Simulation summary

Formula	Case	Theory	Remark	Pt 4f7/2 core-level binding energy relative to EF (calibrated against one experimental peak) [eV]	Pt 4f7/2 BE shift from the substrate signal [eV]	Initial-state contribution to the Pt 4f7/2 core-level shift relative to the substrate peak [eV]	Pt 4f7/2 XPS shift due to final-state effects, measured from the substrate's own peak [eV]
bare Pt(111)	surface Pt atom (bonded to 9 Pt, and to Cl of the adsorbate; level with the adsorbate-free surface's top heavy atom; one of 6 alike) beside reacted Cl2 (split into 2 × Cl (on Pt)), coverage 0.94 per nm²	r2SCAN ΔSCF on r2SCAN+rVV10 geometries	other products may be lower	70.95	-0.11	-0.19	0.08